Calculated properties

In3AlSbAs3 in Amm2 by optPBE-vdW (remark: without LO-TO splitting) → highest optical phonon frequency at Γ 315 cm-1